## MnCrO4 (Cmcm)
G0W0@r²SCAN results
spin-conserving Eg^dir (G0W0/r²SCAN): 1.40 eV
spin splitting of the conduction band edge (r2SCAN+G0W0): 0.33 eV
r2SCAN+G0W0 band gap: 1.40 eV
VBM spin splitting from G0W0 with an r2SCAN starting point: 2.53 eV